Calculated properties

hydroxylated α-cristobalite SiO2(101) (single silanols, 4.9 OH/nm²), band of the C-C stretch of CH2 bonded to C and Si (mixed with the C-C stretch of CH3 bonded to C; one mode per cell) at the reacting site after the step O-H* + Si(nPr)(OMe)3 → O-Si(nPr)(OMe)2* + MeOH, in-plane cell area of 1.6 nm² / rev-vdW-DF2 (remark: such values missed their lab check in r2SCAN+rVV10; the product may have lower forms) / harmonic frequency: 870 cm⁻¹